| crystal | symmetry | theory | shear modulus [GPa] | Young's modulus [GPa] | Poisson ratio | density [g/cm³] | hydrostatic bulk modulus [GPa] | universal anisotropy index |
|---|---|---|---|---|---|---|---|---|
| Rh$_{3}$In$_{3}$Ga | R-3m | r²SCAN | 45.5 | 124 | 0.36 | 9.73 | 147 | 2.4 |